Task: estimate the r2SCAN result for NbMnCo in Imma (remark: metallic, and in good metals electrons carry most of the heat).
Answer: Pugh's ductility index (B/G) 1.68, longitudinal sound velocity v$_{L}$ 6.11 km s⁻¹, shear-wave speed c$_{s}$ 3.52 km s⁻¹, mean sound velocity v$_{m}$ 3.91 km s⁻¹, θ$_{Debye}$ 490 K and glass limit of κ$_{lat}$ 1.3 W/mK